Simulation summary

Calculations on Al2Zn2Sc (I4/mmm) with DFT (r2SCAN) yield an absorption of a small sphere in water (400 to 700 nm) of 11 μm²/μm³ and an absorption of a small sphere in water (700 to 1350 nm) of 4.0 μm²/μm³.

With DFT (r2SCAN), we obtain for NbInS2 (P-6m2) an absorption of a small sphere in water (400 to 700 nm) of 10 μm²/μm³ and an absorption of a small sphere in water (700 to 1350 nm) of 5.5 μm²/μm³.

Calculations on InRuCa2N (P4/mmm) with DFT (r2SCAN) yield an absorption of a small sphere in water (400 to 700 nm) of 25 μm²/μm³ and an absorption of a small sphere in water (700 to 1350 nm) of 5.3 μm²/μm³.

Calculations on AuTi3C (P21/m) with DFT (r2SCAN) yield an absorption of a small sphere in water (400 to 700 nm) of 15 μm²/μm³ and an absorption of a small sphere in water (700 to 1350 nm) of 5.5 μm²/μm³.